First-principles data

Task: estimate the HSE06 with r2SCAN's spin-orbit shift result for 1L-MgCl₂/1L-Bi₂Se₃.
Answer: calculated band gap Eg of Bi₂Se₃ 0.915 eV and calculated band gap Eg of MgCl₂ 7.44 eV

Task: estimate the r2SCAN+rVV10 with HSE06 band edges result for CaHCl (001) with an Ag (100) overlayer (remark: this method failed a lab check: a barrier's change between two metals on one substrate).
Answer: electron Schottky barrier 1.52 eV and hole Schottky barrier 3.41 eV

Task: estimate the r2SCAN+rVV10 result for NbSe₂ (0001) on CuSbS₂ (001) (remark: this method failed a lab check: work of separation).
Answer: work of separation per unit area 0.392 J/m2

Q: What does r2SCAN+rVV10 with HSE06 band edges give for the ScTaO₄ (110)/Lu₂O₃ (110) heterojunction?
A: The VBM of ScTaO₄ relative to Lu₂O₃ is -0.241 eV and the CBM of ScTaO₄ relative to Lu₂O₃ is -0.164 eV.

Task: estimate the r2SCAN+rVV10 result for In₂AlP₃ in I4̄m2.
Answer: bulk modulus 77 GPa

Q: What does r2SCAN+rVV10 give for NbAs₂ (101̄) on SrS (100) (remark: this method failed a lab check: work of separation)?
A: The work of separation per unit area is 0.455 J/m2.

Q: What does r2SCAN+rVV10 give for ZnGeO₃ (0001) on SnTe (111)?
A: The work of separation per unit area is 0.414 J/m2, the d_min (film–substrate) is 2.46 Å and the interfacial dipole shift is 0.340 eV.

Q: What does r²SCAN give for the Pt₃Ta/amorphous HfO₂ interface (remark: a learned potential made the glass; this method failed a lab check: effective work function on HfO₂)?
A: The effective metal work function is 4.53 eV.

Task: estimate the HSE06 with spin–orbit coupling result for Si0.40625Ge0.59375/Si0.03125Ge0.96875 on Ge(001).
Answer: CBM of Si₀.₀₃₁₂₅Ge₀.₉₆₈₇₅ relative to Si₀.₄₀₆₂₅Ge₀.₅₉₃₇₅ 0.239 eV, VBM of Si₀.₄₀₆₂₅Ge₀.₅₉₃₇₅ relative to Si₀.₀₃₁₂₅Ge₀.₉₆₈₇₅ -0.217 eV, calculated band gap Eg of Si₀.₄₀₆₂₅Ge₀.₅₉₃₇₅ 0.710 eV and calculated band gap Eg of Si₀.₀₃₁₂₅Ge₀.₉₆₈₇₅ 0.733 eV

Task: estimate the r2SCAN+rVV10 with HSE06 band edges result for the BeSe (100)/Cu₃VSe₄ (100) heterojunction.
Answer: VBM of BeSe relative to Cu₃VSe₄ 0.658 eV and CBM of BeSe relative to Cu₃VSe₄ 2.30 eV

Q: What does r2SCAN+rVV10 give for ZnSe (110) on cubic HfO₂ (110)?
A: The work of separation per unit area is 0.713 J/m2, the d_min (film–substrate) is 1.86 Å and the interfacial dipole shift is 1.91 eV.

Q: What does r2SCAN+rVV10 give for Ti₃Al (101̄0) on MgTe (101̄0) (remark: this method failed a lab check: work of separation)?
A: The work of separation per unit area is 1.46 J/m2.

Task: estimate the r2SCAN+rVV10 with HSE06 band edges result for the Y₃TaO₇ (110)/Si (111) heterojunction.
Answer: VBM of Y₃TaO₇ relative to Si -3.70 eV and CBM of Y₃TaO₇ relative to Si 0.246 eV

Task: estimate the r2SCAN+rVV10 result for 1L-GeI₂/1L-PtSSe.
Answer: interlayer binding energy 12.1 meV/Å^2, interlayer separation 3.65 Å and dipole-induced potential step at the interface -0.0965 eV

Q: What does r2SCAN+rVV10 give for Ti₆Ge₅ (010) on SeO₂ (100) (remark: this method failed a lab check: work of separation)?
A: The work of separation per unit area is 3.13 J/m2.

Q: What does r2SCAN+rVV10 give for Hf₃Ta₂Ge₃(0001) in P6₃/mcm?
A: The E_vac − EF is 3.75 eV.

Task: estimate the r2SCAN+rVV10 with HSE06 band edges result for the cubic CdSe (110)/CsAuCl₃ (100) heterojunction, lattice match 2.
Answer: VBM of CdSe relative to CsAuCl₃ 0.404 eV and CBM of CdSe relative to CsAuCl₃ 0.955 eV

Task: estimate the r2SCAN+rVV10 result for the Zr (0001)/Sr-terminated SrHfO₃ (010) (orthorhombic perovskite structure) interface (remark: this method failed a lab check: a work of adhesion's change between two substrates).
Answer: interface separation energy 1.59 J/m2, Wad (capped at 2γ_metal) 1.59 J/m2 and wetting angle 101 degrees

Task: estimate the r2SCAN+rVV10 with HSE06 band edges result for Al₅C₃N (0001) with a Nb (110) overlayer (remark: this method failed a lab check: a barrier's change between two metals on one substrate).
Answer: electron Schottky barrier 0.691 eV and hole Schottky barrier 1.61 eV

Task: estimate the r2SCAN+rVV10 with HSE06 band edges result for P63/mmc MoS2(0001) on P-4m2 InGaP2(112) [zincblende (110)].
Answer: VBM of MoS₂ relative to InGaP₂ -0.189 eV and CBM of MoS₂ relative to InGaP₂ -0.524 eV

Task: estimate the r²SCAN result for CaZn2 in Imma.
Answer: bulk modulus 50 GPa

Task: estimate the r2SCAN+rVV10 result for Bi₄Si₃O₁₂ (110) on Bi₁₂GeO₂₀ (110).
Answer: work of separation per unit area 0.825 J/m2, d_min (film–substrate) 2.14 Å and interfacial dipole shift 0.401 eV

Task: estimate the r2SCAN+rVV10 with HSE06 band edges result for Fm-3m Al(100) on Pnma Nd2S3(100) (remark: this method failed a lab check: a barrier's change between two metals on one substrate; 4f levels left out).
Answer: electron Schottky barrier -0.426 eV and hole Schottky barrier 1.86 eV

Task: estimate the r²SCAN result for Mg₂Ge₂AsP₃ in C2.
Answer: magnetic moment 0.00 μB/atom